Calculated properties

r2SCAN meta-GGA gives SrAs2Se3S (space group P1) a mean electronic relative permittivity of 7.064 and a long-wavelength refractive index (mean over directions) of 2.658.

r2SCAN meta-GGA predicts that Ag2ZnGeTe4 (space group No. 82) has a volume of 30.5 Å³ per atom.

HSE06 hybrid DFT predicts that Cu2SnTe3 (space group Imm2) (+1.6% biaxial strain in the (001) plane) (remark: doubtful) has a theoretical smallest direct gap of 0.227 eV.

r2SCAN meta-GGA predicts that K2CdThTeS3 (space group Pm) has an energy of formation of -1.56 eV per atom.

vdW-DF-cx predicts that Cd2Zn3Se3Te2 (space group No. 160) (remark: doubtful: the gap is so narrow that the bands may be crossed or inverted) has a theoretical smallest direct gap of 0.046 eV.

HSE06 hybrid DFT predicts that AgSbS (space group No. 12) (under an applied pressure of 3 GPa) (remark: doubtful: this method may have relaxed the cell to another structure than the given one) has a theoretical smallest direct gap of 0.811 eV.

CHGNet 0.3.0 (machine-learned potential) predicts that Lu2AsBi (space group No. 166) (-1.2% (0001) biaxial strain) (remark: doubtful: it relaxed to a cell whose proportions differ from the given one's by over 8%) has a volume of 26.3 Å³ per atom.

DFT (PBEsol) predicts that CdBe2S2Se (space group No. 21) (remark: without LO-TO splitting) has a top optical phonon of 580 cm⁻¹.